First-principles data

Zn diffusion along the coincidence interface of Rh(111) with N-terminated TiN(111), matched at 16:13 surface cells, rotated by 13.9°, TiN strained by -0.4% and -0.4% by r2SCAN meta-GGA (remark: this method missed its lab check; an idealized interface) → energy of the substitutional Zn above the most stable state of Zn there 0.00 eV, energy of the pair of substitutional Zn and a vacancy on Rh sites above the most stable state of Zn there 0.44 eV